r²SCAN + spin-orbit coupling run on Li2Ti6O13 (lithium hexatitanate) (space group C2/m) finished: magnitude of the valence-band spin splitting = 0.00 meV, valence-band spin-splitting coefficient α = 0.00 eV Å, spin splitting ΔCB = 0.00 meV, spin-splitting parameter α of the conduction band = 0.00 eV Å
r²SCAN + spin-orbit coupling run on Cs2RbBr3 (space group Immm) finished: magnitude of the valence-band spin splitting = 0.00 meV, valence-band spin-splitting coefficient α = 0.00 eV Å, spin splitting ΔCB = 0.00 meV, spin-splitting parameter α of the conduction band = 0.00 eV Å
r²SCAN + spin-orbit coupling run on C6H16N2O6 (space group P21) finished: magnitude of the valence-band spin splitting = 0.00 meV, spin splitting ΔCB = 0.00 meV
r²SCAN + spin-orbit coupling run on RaPaO2N (space group P4/mmm) finished: magnitude of the valence-band spin splitting = 0.00 meV, valence-band spin-splitting coefficient α = 0.00 eV Å, spin splitting ΔCB = 0.00 meV, spin-splitting parameter α of the conduction band = 0.00 eV Å
r²SCAN + spin-orbit coupling run on KCl2 (space group C2/m) finished: magnitude of the valence-band spin splitting = 0.00 meV, valence-band spin-splitting coefficient α = 0.00 eV Å, spin splitting ΔCB = 0.00 meV, spin-splitting parameter α of the conduction band = 0.00 eV Å
r²SCAN + spin-orbit coupling run on ordered Hg0.75Cd0.25Cl2 (space group R-3m) finished: magnitude of the valence-band spin splitting = 0.00 meV, valence-band spin-splitting coefficient α = 0.00 eV Å, spin splitting ΔCB = 0.00 meV, spin-splitting parameter α of the conduction band = 0.00 eV Å
r²SCAN + spin-orbit coupling run on Na4ZnU3N8 (space group R-3m) finished: magnitude of the valence-band spin splitting = 0.00 meV, valence-band spin-splitting coefficient α = 0.00 eV Å, spin splitting ΔCB = 0.00 meV, spin-splitting parameter α of the conduction band = 0.00 eV Å
r²SCAN + spin-orbit coupling run on KSbO3-type potassium bismuthate finished: magnitude of the valence-band spin splitting = 0.00 meV, valence-band spin-splitting coefficient α = 0.00 eV Å, spin splitting ΔCB = 0.00 meV, spin-splitting parameter α of the conduction band = 0.00 eV Å